Calculated properties

At the DFT-r2SCAN level, CuHf2F11 (No. 15) shows an avg. Bader vol. (Cu) of 7.0 Å3, an avg. Bader vol. (Hf) of 9.8 Å3 and an avg. Bader vol. (F) of 14.1 Å3.
At the r2SCAN + SOC level, ordered CuGaSe1.5S0.5 (No. 5) shows a depth of the split-off band below the valence-band maximum of 0.096 eV, a spin-orbit-induced spin splitting in the valence band of 4 meV, a spin-splitting parameter α of the valence band of 0.27 eV Å, a magnitude of the conduction-band spin splitting of 1 meV and a SOC-induced spin-splitting parameter α (conduction band) of 0.23 eV Å.
According to DFT-r2SCAN, BaSrY4O8 (Pmc21) has an elastic shear modulus of 65.6 GPa, a Young modulus of 167 GPa, a Poisson's ratio (μ) of 0.27, a density of 5.56 g/cm³, a hydrostatic bulk modulus of 122 GPa and a universal anisotropy of 0.14.
At the DFT-r2SCAN level, CsRb2K2ReO6 (No. 12) shows a shortest Re–O bond length of 1.90 angstrom, a shortest K–O bond length of 2.68 angstrom, a shortest Rb–O bond length of 2.72 angstrom and a shortest Cs–O bond length of 2.84 angstrom.
According to DFT-r2SCAN, Pt8Zn2Ga (C2/m) has an occupation n_5d per Pt atom of 9.1, a centroid of the occupied Pt 5d PDOS (EF = 0) of -3.39 eV, an occupation n_3d per Zn atom of 10, a centroid of the occupied Zn 3d PDOS (EF = 0) of -7.36 eV, an occupation n_4s per Ga atom of 1.2 and a centroid of the occupied Ga 4s PDOS (EF = 0) of -7.68 eV.
At the r2SCAN shifted to the HSE06 gap level, Li2HgO2 (No. 139) shows a calculated onset energy in excess of the band gap Eg of 1.19 eV, an absorption threshold for vertical transitions at α = 10 μm⁻¹ of 3.86 eV, a direct absorption coefficient at 589 nm of 0.00 per μm and a theoretical maximum power conversion efficiency of a 0.5 μm thick solar cell from direct absorption of 5.6 %.
According to DFT-r2SCAN, BaU2O7 (I41/amd) has an average partial charge on barium by Bader partitioning of 1.73 e, an average partial charge on uranium by Bader partitioning of 2.97 e and an average partial charge on oxygen by Bader partitioning of -1.10 e.
At the DFT-r2SCAN level, Ca2IrZn7 (No. 115) shows a bulk elastic modulus of 75 GPa.
At the DFT-r2SCAN level, La3Ni3Sb4 (No. 220) shows an occupation n_5d per La atom of 2.3, a centroid of the occupied La 5d PDOS (EF = 0) of -2.36 eV, an occupation n_4f per La atom of 0.2, a centroid of the occupied La 4f PDOS (EF = 0) of -1.42 eV, an occupation n_3d per Ni atom of 8.9 and a centroid of the occupied Ni 3d PDOS (EF = 0) of -1.40 eV.
At the r2SCAN+rVV10 level, Tl2In2SnCl6 (No. 12) shows a tin electric field gradient (Vzz) of 1.31 ×10²¹ V/m² and an asymmetry parameter η of the Sn EFG tensor of 0.38.
At the DFT-r2SCAN level, SrAuSi3 (No. 107) shows a position of the reflectivity dip of 690 nm and a reflectance at the dip of 49 %.
According to r2SCAN+rVV10, LaPu2I6 (No. 12) has a Fermi-level DOS including spin-orbit effects of 0.62 per eV per atom.
According to r2SCAN+U, Sr2CoPdO6 (No. 2) has an energy offset ΔE to the next same-spin valence band of 0.01 eV.
At the DFT-r2SCAN level, BaSrIn (No. 107) shows a reflectivity (450 nm) of 41 %, a reflectivity (550 nm) of 51 %, a reflectivity (633 nm) of 57 % and a reflectivity (650 nm) of 58 %.
According to DFT-r2SCAN, MoPt6In (No. 123) has a worst-axis ρ0λ of 28.1 ×10⁻¹⁶ Ω m² and a current spin polarization of 54 %.
At the DFT-r2SCAN level, La5Cu4Ag (No. 123) shows a cell volume per atom of 25 A^3/atom.
According to DFT-r2SCAN, SrAlH4I (No. 12) has an effective mass of electrons of 0.66 m₀.
At the r2SCAN+rVV10 level, Na4Ce3PaSe8 (No. 166) shows a spontaneous magnetization of 0.13 T and a spin polarization at the Fermi level of 99 %.
According to r2SCAN+rVV10, Rb4TlBr6 (No. 128) has a visible light transmittance of a 10 nm film of 92 %, a width of the hyperbolic region of 1.07 eV and an average imaginary part of the interband relative permittivity (800–2500 nm) of 0.06.
According to DFT-r2SCAN, ErAu (No. 221) (remark: metallic, and in good metals electrons carry most of the heat) has a bulk/shear modulus ratio of 2.76, a speed of longitudinal sound waves of 3.34 km s⁻¹, a speed of sound (transverse waves) of 1.65 km s⁻¹, an average speed of sound of 1.85 km s⁻¹, a θ_Debye of 196 K and a minimal lattice thermal conductivity (k_min) of 0.47 W/(m·K).
According to DFT-r2SCAN, Rb5Np2F12 (No. 12) has a magnetic moment on the neptunium atom of 3.03 μ_B.
According to DFT-r2SCAN, Ta4Nb3Mn (No. 123) (remark: metallic, and in good metals electrons carry most of the heat) has a bulk/shear modulus ratio of 3.45, a speed of longitudinal sound waves of 4.63 km s⁻¹, a speed of sound (transverse waves) of 2.12 km s⁻¹, an average speed of sound of 2.39 km s⁻¹, a θ_Debye of 276 K and a minimal lattice thermal conductivity (k_min) of 0.74 W/(m·K).
According to DFT-r2SCAN, Pu3As2N2 (C2/m) has a size of the spin moment per nitrogen atom with spin-orbit interaction included of 0.24 μ_B.
According to DFT-r2SCAN, PdAuF5 (No. 2) has a 44 component of the elastic stiffness tensor in Voigt notation of 31.6 GPa, a 55 component of the elastic stiffness tensor in Voigt notation of 18.2 GPa, a 66 component of the elastic stiffness tensor in Voigt notation of 9.9 GPa, a 14 component of the elastic stiffness tensor in Voigt notation of 9.0 GPa, a 15 component of the elastic stiffness tensor in Voigt notation of -6.5 GPa and a 16 component of the elastic stiffness tensor in Voigt notation of -2.7 GPa.
At the DFT-r2SCAN level, Ti3AlN (C2/m) shows a real part of the dielectric function at 633 nm of 2.2 and a dielectric loss factor ε″ at 633 nm wavelength of 20.
At the DFT-HSE06 level, BaYS2F (No. 123) shows a calculated lowest direct bandgap of 3.22 eV and a calculated band gap in the presence of spin-orbit coupling of 2.86 eV.
At the DFT-r2SCAN level, Mn2CoAl (P4mm) shows an occupation n_3d per Mn atom of 5.7, a centroid of the occupied Mn 3d PDOS (EF = 0) of -2.84 eV, an occupation n_3d per Co atom of 7.9, a centroid of the occupied Co 3d PDOS (EF = 0) of -2.11 eV, an occupation n_3p per Al atom of 2.6 and a centroid of the occupied Al 3p PDOS (EF = 0) of -3.78 eV.
At the DFT-r2SCAN level, CaAuAs (No. 194) shows a bulk elastic modulus of 69 GPa.
According to r2SCAN+rVV10, Cs2AgScCl6 (No. 225) has a ΔE_hull of 0.0 meV/atom, an E_coh of 3.86 eV/atom and a density of 3.75 g/cm³.
At the r2SCAN+rVV10 shifted to the HSE06 gap level, Ca2AlO3Cl (No. 129) shows a real part of the refractive index at 589 nm with the electric field perpendicular to c of 1.80 and a refractive index along the c axis at 589 nm of 1.83.
At the DFT-r2SCAN level, SrLaCu2Si2 (No. 164) shows a shortest Cu–Si bond length of 2.40 angstrom, a shortest La–Si bond length of 3.20 angstrom and a shortest Sr–Cu bond length of 3.31 angstrom.
At the r2SCAN+rVV10 level, Ba2CuAuSb2 (No. 187) shows an occupation n_5p per Ba atom of 6.0, a centroid of the occupied Ba 5p PDOS (EF = 0) of -14.16 eV, an occupation n_3d per Cu atom of 9.9, a centroid of the occupied Cu 3d PDOS (EF = 0) of -3.07 eV, an occupation n_5d per Au atom of 9.8 and a centroid of the occupied Au 5d PDOS (EF = 0) of -5.18 eV.